{"formula": "Zn3SSeTe", "sg": "Imm2, No. 44", "xc": "HSE06@PBE", "calculated smallest direct gap [eV]": 2.050}